DFT results

Q: What does rev-vdW-DF2 give for Ga in place of one Mo atom 1.4 Å below the Mo(100) surface?
A: The height of the gallium atom over the uppermost atoms of the pristine surface is -1.37 Å, the off-site displacement of Ga is 0.13 Å, the closest gallium–molybdenum contact distance is 2.72 Å, the net Bader charge of Ga is -0.18 e and the maximal displacement magnitude among host atoms is 0.53 Å.